[r2SCAN+D3(BJ)] trigonal nickel diselenide (P-3m1, #164), (0001) plane strained biaxially by +2.4%, remaining dimensions unchanged: DOS near EF (about ±0.2 eV) = 0.455 states/eV per atom, Fermi-surface average of vF = 4.708 10⁵ m/s, strain-induced change in total energy = 14.65 meV atom⁻¹, ⟨σ∥⟩ (tension positive) = 5.181 GPa
[vdW-DF-C09] tetragonal C3NbVW (I4mm, #107): DOS near EF (about ±0.2 eV) = 0.471 states/eV per atom